First-principles data

## Ge0.1Sb0.6Se0.3 glass
r2SCAN+rVV10 results
remark: a learned potential made the glass
density ρ: 5.661 g/cc
modulus of elasticity in tension: 28.1 GPa
mean coordination number (MCN): 2.94
avg. bond length: 2.748 Å
formation energy: -0.00299 eV atom⁻¹

## non-crystalline W50Cu29Ni21
r²SCAN results
remark: a learned potential made the glass
density ρ: 14.81 g/cc
mean coordination number (MCN): 12.4
avg. bond length: 2.694 Å
formation energy: 0.330 eV atom⁻¹

## non-crystalline Fe67B28C5
r²SCAN results
remark: a learned potential made the glass
density ρ: 7.080 g/cc
mean coordination number (MCN): 11.6
avg. bond length: 2.381 Å
formation energy: 0.0205 eV atom⁻¹

## Zr0.7Y0.21Hf0.09O1.676N0.146 glass
r2SCAN+rVV10 results
remark: a learned potential made the glass
density ρ: 5.845 g/cc
modulus of elasticity in tension: 128 GPa
mean cationic coordination number ⟨CN⟩: 6.39
avg. bond length: 2.171 Å
formation energy: -3.54 eV atom⁻¹

## Bi2O3-doped TiO2 glass (16.3 mol% Bi2O3)
r2SCAN+rVV10 results
remark: a learned potential made the glass
density ρ: 5.658 g/cc
modulus of elasticity in tension: 92.1 GPa
mean cationic coordination number ⟨CN⟩: 5.80
avg. bond length: 2.071 Å
formation energy: -2.83 eV atom⁻¹

## amorphous Ga75Ge25 oxide
r2SCAN+rVV10 results
remark: a learned potential made the glass
density ρ: 4.984 g/cc
modulus of elasticity in tension: 106 GPa
mean cationic coordination number ⟨CN⟩: 4.63
avg. bond length: 1.877 Å
formation energy: -1.92 eV atom⁻¹

## As48Se46Ge6 glass
a learned potential results
density ρ: 4.266 g/cc
total atom concentration: 33.52 atoms/nm³
average CN: 2.613

## Al2O3-HfO2-Sc2O3 glass (38.8 mol% Al2O3 and 16.3 mol% Sc2O3, balance HfO2)
r2SCAN+rVV10 results
remark: a learned potential made the glass
density ρ: 5.487 g/cc
modulus of elasticity in tension: 148 GPa
mean cationic coordination number ⟨CN⟩: 5.39
avg. bond length: 1.979 Å
formation energy: -3.50 eV atom⁻¹